{"compound": "twinned bicrystal of MnP-type NiSi with oxygen in the interstices of its (110) twin boundary", "system": "1.47 solute atoms per nm²", "method": "DFT (PBEsol)", "remark": "not checked against measurements", "segregation energy from the same sort of site in bulk NiSi (negative if bound) (most stable site) [eV]": -0.69}